First-principles data

unsupported (101) nanosheet comprising 8 cationic layers of orthorhombic Pca21-Hf0.5Zr0.5O2, polar axis: c, ordering: alternate Hf and Zr planes, adsorbate loading per face: 3 HCl per 37 Å² by one-shot HSE06 on r2SCAN+rVV10 orbitals and geometries (remark: this method missed its lab check; it may have no barrier to the lower form; sensitive to the arrangement of H; only metastable; the k-mesh can miss a band edge) -> E_vac − E_VBM(bulk) at the positive polar surface 9.27 eV, IP (bulk VBM, P⁻ surface) 9.76 eV
a free-standing (001) film of 6 cation layers cut from monoclinic (P21/c) HfO2, 2×1 cell, bare, doped with 1 Nb for Hf and 1 N for O per 53 Å² cell, dopants in the middle layers by one-shot HSE06 on r2SCAN+rVV10 orbitals and geometries (remark: not checked against measurements; the k-mesh can miss a band edge) -> higher of the two faces' vacuum levels minus the valence band edge energy 8.17 eV, E_vac − E_VBM at the surface with the lower E_vac 8.03 eV, electron affinity χ on the side with the higher vacuum level 3.60 eV, electron affinity χ at the face with the lower vacuum level 3.46 eV, calculated E_g (counting any surface states) 4.57 eV